Calculated properties

tetragonal Cr$_8$Hf$_7$VF$_{48}$ [I4/mmm, no. 139] by r²SCAN+U -> computed band gap 0.00 eV
trigonal Cu$_3$FeS$_4$ [P3m1, no. 156] by HSE06 -> density 4.31 g/cm³, energy above competing phases 31 meV/atom; vs expt.: Cu3FeS4 (idaite): density = 4.2 g/cm³ (specific gravity)
monoclinic Zn$_2$Sn$_2$Sb$_3$P [C2, no. 5], compare: elements by PBEsol -> volume in PBEsol 28.56 Å³ per atom, formation energy in PBEsol -0.038 eV per atom
monoclinic K$_8$LiAg$_7$Bi$_8$Cl$_{40}$ [C2, no. 5] by HSEsol -> volume 30.6 Å³/atom
tetragonal Mg$_2$HgZnS$_4$ [I-42m, no. 121], (103) face by r2SCAN -> surface energy 0.68 J/m2
ScIrCu [Imma], (013) surface by r2SCAN -> work function 4.10 eV
InGa2As3 [Cc] by DD-RSH-CAM with spin-orbit coupling -> computed band gap 1.03 eV
tetragonal Sr$_2$LaPt [P4/nmm, no. 129] by r2SCAN -> shear modulus 14 GPa, Young's modulus 35 GPa
monoclinic K$_3$GaS$_3$ [P2$_1$/c, no. 14] by DD-r²SCANH with spin-orbit coupling -> computed band gap 5.15 eV
orthorhombic NbFeAl [Amm2, no. 38] by r2SCAN -> volume 14.5 Å³/atom
monoclinic NaInSb [C2/m, no. 12], (001) face by the study of adsorption in HSE06+D4 (starting from r²SCAN's structures) (remark: at this coverage) -> adsorption energy of H by HSE06+D4 0.94 eV, adsorption energy of H less that of CO by HSE06+D4 1.17 eV
monoclinic LiBiBr$_4$ [C2/m, no. 12] by r2SCAN -> density 4.66 g/cm³, energy above competing phases 21 meV/atom, cohesive energy 2.65 eV/atom
orthorhombic Ca$_3$Pd$_4$Si$_4$ [Immm, no. 71], (010) face by r2SCAN -> work function 3.83 eV
orthorhombic AgCdInS$_3$ [C222$_1$, no. 20] by r²SCAN+rVV10 -> volume 24.5 Å³/atom
AgHf7O16 [P1] by PBE0 (remark: the magnetic order is undecided) -> net moment 0.04 μB/atom
HfTi2N3 [Immm] by r2SCAN -> net moment 0.00 μB/atom
MnTaO4 [P-1] by r²SCAN+U -> largest atomic moment 3.33 μB, magnetisation 0.00 T, lead of parallel spins over the best other order -15 meV per magnetic atom
Sr3B2S6 [C2/c] by r2SCAN -> depth of the self-trapped hole's level 0.97 eV, hole self-trapping energy 0.269 eV
Zr3SiO [Cmcm], (132) surface by PBEsol -> surface energy 1.98 J/m2
monoclinic Pd$_2$Zn$_5$ [C2/c, no. 15] by r2SCAN -> bulk modulus 123 GPa
hexagonal ZrNiAl [P-62m, no. 189] by r²SCAN+rVV10 -> energy of formation -0.67 eV/atom
orthorhombic thallium metavanadate [Pbcm, no. 57] by HSE06 -> volume 17.6 Å³/atom
rhombohedral La$_6$NbO$_{12}$ [R-3, no. 148] by r2SCAN -> net moment 0.05 μB/atom
triclinic Ge$_4$SeS$_3$ [P-1, no. 2], P incorporated on the S sublattice (P$_{S}$) by the study of a defect in HSE06 (with r²SCAN+rVV10's lattice and size correction) -> defect's acceptor level by HSE06, above the valence-band top 0.17 eV, defect's deepest level by HSE06, from the nearer band edge 0.17 eV